Calculated properties

DFT-HSE06 run on hafnon (hafnium(IV) silicate), La_Hf–La_Hf complex, charge -1, spin 1/2, about C2h symmetry, nucleus: Si with 4 O at 1.60 to 1.61 Å, 1.61 Å from the atom with the most spin, mean of 2 alike finished: Voronoi spin population of the atom = -0.009 electrons, integrated s spin density inside the atomic PAW sphere = -0.002 electrons, site-projected net spin of p character (PAW sphere) = -0.005 electrons, d contribution to the site's PAW-sphere spin magnetisation = -0.002 electrons
r2SCAN on r2SCAN+rVV10 geometries run on α-cristobalite SiO2(101) surface with 4.9 single silanol groups per nm², surface O atom (bonded to Si, and to Ga of the adsorbate; 0.3 Å below the adsorbate-free surface's top heavy atom) beside the adsorbed product of the step O-GaEt2* + O3 → O-GaEt(OOOEt)* (earlier: GaEt3 binds at O-H and loses Et as C2H6), coverage 0.61 × 10¹⁴ cm⁻² (remark: the product may have lower forms) finished: ground-state q_Bader(O) = -1.49 e, Bader charge on O in the core-hole state, including the charge of the hole = -0.83 e
DFT-HSE06 run on theta-aluminum(III) oxide, H_i–H_i complex, charge -1, spin 1/2, about C1 symmetry, nucleus: O with 1 H at 1.50 Å and 3 Al at 1.84 to 1.92 Å, 1.5 Å from the atom with the most spin (remark: this charge is never the stable one) finished: ¹⁷O hyperfine coupling (Axx + Ayy + Azz)/3 = -136 MHz, anisotropic part b of the ¹⁷O hyperfine interaction (A∥ = a_iso + 2b) = -36.9 MHz, ¹⁷O quadrupole coupling constant = -0.97 MHz, η_EFG = 0.84, Voronoi spin population of the atom = 0.222 electrons, integrated s spin density inside the atomic PAW sphere = 0.016 electrons
r2SCAN+rVV10 run on Nb(110) slab, initially bare, with H surface coverage of 1.1 atoms per square nanometre, removal of one surface atom as Nb(g), cell area 0.92 nm² (remark: not checked against measurements; an upper bound) finished: energy required for removal at the least strongly held site found, any ligands being taken from the surface = 8.32 eV
optB88-vdW//rev-vdW-DF2 run on overlayer of Al(CH3) on Al-terminated NiAl(100), A = 1.0 nm² (remark: not checked against measurements) finished: ΔEf per adsorbate at 1.0 nm^-2 vs. Al(s), CH4(g), H2(g), mean = -0.69 eV, ΔEf per adsorbate at 2.0 nm^-2 vs. Al(s), CH4(g), H2(g), mean = -0.64 eV, ΔEf per adsorbate at 4.0 nm^-2 vs. Al(s), CH4(g), H2(g), mean = -0.53 eV, ΔEf per adsorbate at 6.0 nm^-2 vs. Al(s), CH4(g), H2(g), mean = -0.42 eV, ΔEf per adsorbate at 7.0 nm^-2 vs. Al(s), CH4(g), H2(g), mean = -0.34 eV, ΔEf per adsorbate at 8.0 nm^-2 vs. Al(s), CH4(g), H2(g), mean = -0.23 eV
optB86b-vdW on r2SCAN geometries run on dititanium nitride (space group No. 136), Cr diffusing interstitially (remark: not checked against measurements; a lower path may be missing) finished: migration barrier Em (∥ [001]) = 0.22 eV, upper bound on the 3D migration barrier = 2.13 eV, solution energy at the highest saddle point, relative to bulk Cr = 4.50 eV
HISS run on hexagonal gallium mononitride, Fe_Ga–V_Ga complex, total spin moment of 5 μB in the -1 charge state and 6 μB in the -2 charge state (remark: may be a broken-symmetry spin state; the spin is unsure; such barriers missed their lab check, and real ones can be far lower) finished: Eb (Marcus), hole capture, q = -2 = 1.13 eV
DFT-r2SCAN run on monoclinic (P21/c) Hf0.5Zr0.5O2 with Ta on 12.5% of the cation sites and N on 6.25% of the anion sites, stress-free, one quasi-random Hf14Zr14Ta4O60N4 cell finished: average low-frequency dielectric constant at constant strain = 20.2, smallest principal component of the clamped static dielectric tensor = 16.7, intermediate principal component of the static permittivity tensor (clamped) = 21.7, ε_max^S (static, largest principal value) = 22.3
optB88-vdW//rev-vdW-DF2 run on the reaction NiCp(NO)* → Ni(cyclo[CCHCHCHCH])(NO)* + H* on Ni-terminated δ-Ni2Si(100) (axes b < a < c) precovered with 5.7 CH3 per nm², 1.05 nm² cell (remark: the same calculation in rev-vdW-DF2 missed its lab check on clean surfaces' barriers; the layer rearranges into a higher form than its reference, and a lower one may exist; it binds differently on the clean surface) finished: change in transition-state energy from the clean surface, with both energies relative to the gas = 1.41 eV
r2SCAN+rVV10 run on a 3-atom Pt cluster on bare RuAl(110), lowest form found, unreacted with the surface (remark: this method missed its lab check; the program warned about an electronic state; the slab's magnetism may be an artefact) finished: energy per atom to break the cluster up completely into isolated adatoms on the surface = 0.18 eV, single-atom removal energy, referenced to an isolated adatom on the surface = 0.56 eV, formation energy per atom with respect to bulk metal = 0.09 eV, cluster binding energy per atom with respect to atoms in vacuum (> 0 if bound) = 6.02 eV
optB88-vdW//rev-vdW-DF2 run on O-precovered Mo(321) (10.8 O per nm²) with adsorbed MoCl4, A = 1.11 nm² (remark: the same calculation in rev-vdW-DF2 missed its lab check on clean surfaces; the layer rearranges into a higher form than its reference, and a lower one may exist; it may split as it lands; an adsorbed state may be short-lived) finished: change in adsorption energy relative to the clean surface (positive = weaker binding) = 2.27 eV
DFT-r2SCAN run on theta-tantalum(III) nitride, Re_Ta–V_Ta complex, most stable configuration on the diffusion path (remark: not checked against measurements) finished: m_loc (solute) = 0.0 μ_B, change in total magnetic moment due to the defect = 0.2 μ_B
DFT-r2SCAN run on Zn-decorated Σ3(112)/[1-10] STGB in fcc-Ir, on Ir sites, solute coverage 2.76 atoms/nm² finished: shortest Zn-Ir contact = 2.67 angstrom, net atomic charge of the Zn solute from Bader analysis = 0.71 e, increase in normal expansion over the pure, solute-free grain boundary = -0.02 angstrom
PW6B95-D3(BJ)//ωB97X-D3(BJ) run on gas-phase protolysis Si(CH3)(N(CH3)2)(OCH3)2 + CH3OH → Si(N(CH3)2)(OCH3)3 + CH4 (remark: the same calculation in ωB97M-V missed its lab check on activation energies) finished: activation enthalpy at 298 K relative to the separated reactants on the singlet surface = 157.2 kJ mol⁻¹
DFT-r2SCAN run on hexagonal lanthanum sesquioxide, Si_La–H_i complex, net charge +2, C1 with pseudo-Cs symmetry (remark: may depend on the cell's size and k-points) finished: hydrogen–oxygen bond distance in the defect center = 0.975 angstrom, H...O separation between the hydrogen of the defect and the closest acceptor it points towards = 2.095 angstrom, interatomic distance d_Si–O from the defect Si, averaged over 4 adjacent O atoms = 1.653 angstrom, total spin moment m_spin = 0 μ_B
a mean-field microkinetic model on r2SCAN+rVV10//rev-vdW-DF2 (worse than guessing on published processes) run on thermal ALD of TiSi2 on Si/Ti-terminated C54-TiSi2(131) (axes a < b < c) from Ti(N(CH3)2)4, then Si2H6, doses: 10 Pa for 2 s then 100 Pa for 10 s, with 5 s purges (remark: this model missed its lab check; the model has no sink for the precursor's carbon, so any that stays limits growth; saturation is unsure, as dense layers rebuild the surface; no growth of TiSi2, with solid SiC favoured; that may be false, as this functional puts deposition too far uphill; not yet steady) finished: net GPC (Si, 300 °C) = 0.023 atoms/nm², net GPC (Ti, 300 °C) = 0.012 atoms/nm²